{"formula": "parallel-plate capacitor of wurtzite-type Al₀.₆₇Sc₀.₃₃N(0001) with both Mo(110) plates grounded", "case": "8 cation planes thick, ordered alloy with zigzag chains of the rarer cation, bcc Mo strained to fit the film, abrupt single-domain model, with 1/3 N removed for each outermost cation at its top interface, polarized away from the top interface", "xc": "RPBE on r2SCAN+rVV10 geometries", "remark": "not checked against measurements; includes any change in the interface's reconstruction", "energy change from the stoichiometric interface (relative to N2 at 0 K, uncorrected) [eV per N removed]": 1.46}